Calculated properties

| crystal | case | method | remark | surface-modification-induced change in vacuum level relative to the electrostatic potential at the slab center [eV] |
|---|---|---|---|---|
| GaN(10-10), with one NH2 on each top Ga and one H on each top N, after adsorbing 4.1 HCl per nm² | 0.99 nm² cell | HSE06//r2SCAN+rVV10 | - | 2.52 |
| hydroxylated monoclinic ZrO2(001), with 7.5 bridging OH per nm², after replacing 3.7 OH per nm² by Br | 1.07 nm² cell | rev-vdW-DF2//r2SCAN+rVV10 | - | 0.84 |
| initially bare TiO2-terminated tetragonal SrTiO3(001) surface with 2 Cl in place of each of 0.8 O per nm² | 1.21 nm² cell | rev-vdW-DF2//r2SCAN+rVV10 | - | 0.74 |
| Ge(100)-(2×1), with one OH and one H on each dimer, and every OH on the same side of the row, after replacing 2.3 OH per nm² by F | 1.28 nm² cell | RPBE//r2SCAN+rVV10 | r2SCAN+rVV10 missed its lab check on level shifts | 0.74 |
| clean GaAs(110) surface after uptake of 13.3 F atoms/nm² | 1.35 nm² cell | HSE06//r2SCAN+rVV10 | a rebuilt layer, which a real surface needn't reach; r2SCAN+rVV10 missed its lab check on level shifts | 1.79 |
| initially clean m-WO3(001) after O → 2 F exchange at 3.7 O sites per nm² | 1.08 nm² cell | RPBE//r2SCAN+rVV10 | a rebuilt layer, which a real surface needn't reach | 1.07 |
| a rearranged form of α-cristobalite SiO2(101) with NH2, after adsorbing 4.9 HCl per nm² | 1.63 nm² cell | RPBE//r2SCAN+rVV10 | the surface is metastable, as it has a lower form | 2.25 |
| HCl-dosed β-Si3N4(10-10) with 4.5 nm⁻² NH2 and 4.5 nm⁻² NH, at HCl coverage 6.0 nm⁻² | 1.32 nm² cell | rev-vdW-DF2//r2SCAN+rVV10 | - | 1.10 |
| Si(100)(2×1)-Br (one Br atop each dimer atom) with 1.7 F per nm² substituted for Br | 1.18 nm² cell | HSE06//r2SCAN+rVV10 | r2SCAN+rVV10 missed its lab check on level shifts | 0.16 |
| diamond(111), with one H on each top C atom, after replacing 9.1 H per nm² by F | 0.88 nm² cell | RPBE//r2SCAN+rVV10 | r2SCAN+rVV10 missed its lab check on level shifts | 2.49 |
| clean InP(110) surface after uptake of 5.4 I atoms/nm² | 1.47 nm² cell | RPBE//r2SCAN+rVV10 | a rebuilt layer, which a real surface needn't reach; r2SCAN+rVV10 missed its lab check on level shifts | 1.01 |